DFT results

15R-ZnS, +3.38% [1-100]/[0001] shear strain; Stillinger-Weber (force field); E<sub>strain</sub> 1.514 meV/atom; τ 0.751 GPa
α-cristobalite GeO2 (space group P41212), +2.4% biaxial strain in the (001) plane, other dimensions held; PBEsol; E<sub>strain</sub> 1.458 meV/atom; average in-plane stress (tensile positive) 0.971 GPa
ordered ZnSe<sub>0.5</sub>Te<sub>0.5</sub> (space group R3m, No. 160), under uniaxial strain of +2% in the [0001] direction; RPBE; E<sub>strain</sub> 2.504 meV/atom; axial stress under uniaxial loading (tensile positive) 1.338 GPa
η-AuSn<sub>4</sub> (space group Ccce, No. 68), -0.75% equibiaxial strain in (001); PBE (remark: doubtful); E<sub>strain</sub> 0.252 meV/atom
CdCl2, sheet, -0.8% biaxial strain in its plane; LAK; E<sub>strain</sub> 0.987 meV/atom; mean normal membrane stress (tension positive) -0.323 N/m
ZrGe<sub>3</sub>O<sub>8</sub> (space group C222, No. 21), +1% equibiaxial strain in (001); rigid-ion Morse (force field); E<sub>strain</sub> 2.203 meV/atom; average in-plane stress (tensile positive) 3.119 GPa
Au<sub>2</sub>CuIn<sub>3</sub>Sn<sub>6</sub> (space group P3m1, No. 156), +1.6% equibiaxial strain in (0001), other strain components zero; PBEsol (remark: doubtful); E<sub>strain</sub> 4.142 meV/atom
FeCoPt (space group C2/m, No. 12), +3% equibiaxial strain in (100), other strain components zero; MACE-MPA-0 (machine-learned potential); E<sub>strain</sub> 31.65 meV/atom; average in-plane stress (tensile positive) 11.84 GPa
S (space group P3<sub>2</sub>21, No. 154), under uniaxial strain of +3% in the [1-100] direction, other dimensions fixed; PBE+D3(BJ); E<sub>strain</sub> 0.195 meV/atom; axial stress under uniaxial loading (tensile positive) 0.392 GPa
ScCu2InO4 (space group C2/m), -2.25% biaxial strain in the (001) plane, other dimensions held; PBEsol (remark: doubtful); E<sub>strain</sub> 16.51 meV/atom
ordered Sn<sub>0.5</sub>Ge<sub>0.5</sub> (space group P3m1, No. 156), -2.4% equibiaxial strain in (0001); GFN1-xTB (tight binding); E<sub>strain</sub> 9.490 meV/atom; average in-plane stress (tensile positive) -2.141 GPa
ordered In<sub>0.5</sub>Sc<sub>0.5</sub>N (space group P3m1, No. 156), under uniaxial strain of +2% in the [1-100] direction; PBEsol; E<sub>strain</sub> 2.417 meV/atom; axial stress under uniaxial loading (tensile positive) 2.692 GPa
PbSi<sub>4</sub>C<sub>5</sub> (space group R3m, No. 160), +1.2% equibiaxial strain in (0001); PET-MAD-S 1.6 (machine-learned potential); E<sub>strain</sub> 4.915 meV/atom; average in-plane stress (tensile positive) 5.321 GPa
ordered Ga<sub>0.5</sub>Al<sub>1.5</sub>O<sub>3</sub> (space group R3, No. 146), +2.4% equibiaxial strain in (0001); SevenNet-l3i5 (machine-learned potential); E<sub>strain</sub> 15.87 meV/atom; average in-plane stress (tensile positive) 11.32 GPa
MoSTe (space group R3m), -2.4% biaxial strain in the (0001) plane, other dimensions held; LDA; E<sub>strain</sub> 18.98 meV/atom; average in-plane stress (tensile positive) -6.340 GPa
YScAlInN<sub>4</sub> (space group Cm, No. 8), under uniaxial strain of +2.4% in the [001] direction, other dimensions fixed; PBE; E<sub>strain</sub> 4.650 meV/atom; axial stress under uniaxial loading (tensile positive) 5.151 GPa